Simulation summary

C6O2N4F6 [P21/c], (100) surface / r2SCAN+rVV10 / surface energy: 0.08 J/m²
AgF6U [P4_2/mcm, tetragonal], (102) surface plane / r2SCAN+rVV10 / surface energy: 0.26 J/m²
B2GaIr5Sc2 [P4/mbm, tetragonal], (210) surface plane / r2SCAN / surface energy: 2.55 J/m²
α-B2CuO6Sr2, (12-2) surface plane / r2SCAN+U / surface energy: 0.87 J/m²
FeSiY [P4/nmm, tetragonal], (001) surface plane / r2SCAN / surface energy: 0.83 J/m²
KHC5O4S2 [P2_1/c, monoclinic], (010) surface plane / r2SCAN / surface energy: 0.15 J/m²
BiCuTe2 [P3m1, trigonal], (11-20) surface plane / r2SCAN+rVV10 / surface energy: 0.44 J/m²
InLa2O2 [I4/mmm, tetragonal], (103) surface plane / r2SCAN / surface energy: 0.67 J/m²
ordered CdSiAs0.5P1.5 [C2, monoclinic], (101) surface plane / r2SCAN / surface energy: 0.78 J/m²
BPd5 [P2_1/c, monoclinic], (001) surface plane / RPBE / surface energy: 1.23 J/m²
Pb7Sn8NbTe16 [Cm], (021) surface / r2SCAN / surface energy: 0.23 J/m²
C14 Ru2Y, (11-22) surface plane / r2SCAN+rVV10 / surface energy: 2.34 J/m²
G-phase Ge7Hf6Ni16, (111) surface plane, no spin / r2SCAN / surface energy: 2.18 J/m²
GeZr3 [P4_2/n, tetragonal], (201) surface plane / r2SCAN+rVV10 / surface energy: 2.12 J/m²
HgNTi2 [P6_3/mmc, hexagonal], (0001) surface plane / PBEsol / surface energy: 1.83 J/m²
As3Se4 [R-3m], (11-26) surface / r2SCAN+D4 (remark: perhaps lowered by a distortion) / surface energy: 0.10 J/m²